1. hexagonal La-Pt-Ni-In compound La3Pt2NiIn3 (10-10) surface [P-62m], 6.6 Å film: DFT-LDA (remark: doubtful: it includes the strain energy of another functional's geometry) surface energy 1.29 J/m2
2. hexagonal Li-Ba-Bi compound LiBaBi (11-20) surface [P6_3/mmc], 12.4 Å film: GGA-PBEsol surface energy 0.67 J/m2
3. SrB2C2 [P4/mbm], (100) surface, 13.5 Å film: HSE (remark: doubtful: it includes the strain energy of another functional's geometry) surface energy 1.95 J/m2
4. rhombohedral AlGa3P3Sb (11-20) surface [R3m], 6.0 Å film: MACE-MPA-0 (machine-learned potential) surface energy 0.59 J/m2
5. tetragonal ZnNaAsO4 (100) surface [I-4], 12.8 Å film: r²SCAN surface energy 0.68 J/m2
6. orthorhombic lanthanum ruthenium boride (LaRu2B2) [Fddd], (010) surface plane, 4.5 Å film: HSE03 (remark: doubtful: it includes the strain energy of another functional's geometry) surface energy 1.89 J/m2
7. In3NSb2 [I-4m2], (100) surface, 4.2 Å film: r²SCAN surface energy 0.34 J/m2
8. monoclinic lead tin sulfide (PbSnS2) [C2/m], (010) surface plane, 10.3 Å film: DFT-LDA (remark: doubtful: it includes the strain energy of another functional's geometry) surface energy 0.54 J/m2
9. monoclinic Sc8C2O (110) surface [C2/m], 16.8 Å film: GGA-PBEsol surface energy 1.50 J/m2
10. tetragonal Pt-Au-Ag compound PtAu5Ag4 (101) surface [P4/mmm], 11.3 Å film: EAM (force field) surface energy 1.23 J/m2
11. rhombohedral Al3In2P3Sb2 (11-20) surface [R3m], 4.2 Å film: r²SCAN surface energy 0.47 J/m2
12. tetragonal La-Cu-Zn compound LaCu2Zn4 (101) surface [I4/mmm], 4.0 Å film: HSEsol (remark: doubtful: it includes the strain energy of another functional's geometry) surface energy 1.40 J/m2
13. rhombohedral Ru-Ir-Co compound Ru2IrCo4 (11-20) surface [R3m], 5.2 Å film: vdW-DF-C09 (remark: doubtful: it includes the strain energy of another functional's geometry) surface energy 3.33 J/m2
14. tetragonal Ta-Ru compound Ta4Ru (100) surface [I4/m], 3.6 Å film: PET-MAD-S 1.6 (machine-learned potential) surface energy 3.02 J/m2
15. monoclinic Ag-Al compound Ag2Al (100) surface [C2/c], 7.1 Å film: GGA-PBEsol surface energy 1.23 J/m2
16. MnIr5 [Cmmm], (010) surface, 22.7 Å film: GGA-PBEsol surface energy 3.18 J/m2